DFT results

| Formula | Space group | Functional | Result |
|---|---|---|---|
| PdPtGe | I-4m2 | r²SCAN | mean atomic volume 16 A^3/atom |
| Ga2AlP3 | P3m1 | HSE06@PBE | calculated min. direct gap 2.839 eV |